Calculations on a (110)-oriented surface of rock-salt lead monotelluride (Fm-3m) (9.1 Å slab) with HSE03 yield a calculated bandgap energy of 1.2 eV. Measurements on bulk PbTe (Fm-3m) find a band gap of 0.3 eV (298 K).

With HSE06, we obtain for a (010)-oriented surface of orthorhombic caesium lead bromide (Pnma) (9.1 Å slab) a calculated bandgap energy of 4.1 eV.

Calculations on a (001)-oriented surface of η-AuSn4 (Ccce) (13.3 Å slab) with revPBE yield a calculated bandgap energy of 0.0 eV.

Calculations on a (101)-oriented surface of BaCu2As2 (I4/mmm) (11.8 Å slab) with PBE+D3(BJ) yield a calculated bandgap energy of 0.0 eV.

Calculations on caesium-I with WC yield a calculated bandgap energy of 0.0 eV. Experimentally, it has a band gap of 0 eV (bcc, a metal, no gap).

Calculations on MgO (Fm-3m) with r2SCAN yield a calculated bandgap energy of 5.7 eV. In experiments on it, the band gap is 7.77 eV.

Calculations on the (110) surface of L10 PtFe (P4/mmm) (3.8 Å film) with AM05 yield a calculated bandgap energy of 0.0 eV.

With r2SCAN, we obtain for the (010) surface of InGa2As3 (Imm2) (18.7 Å film) a calculated bandgap energy of 0.8 eV.

With PBEsol, we obtain for monoclinic InGaO3 a calculated bandgap energy of 1.6 eV. Experimentally, it has a band gap of 3.3 eV (β-Ga2O3 type, approximate).

With SCAN, we obtain for ThSc3As4 (Pm-3m) a calculated bandgap energy of 0.0 eV.

Calculations on the (11-20) surface of HgZn3S4 (P3m1) (3.9 Å film) with HSE06@PBE yield a calculated bandgap energy of 3.6 eV.

With r2SCAN, we obtain for Hf3SiO8 (P-43m) a calculated bandgap energy of 4.8 eV.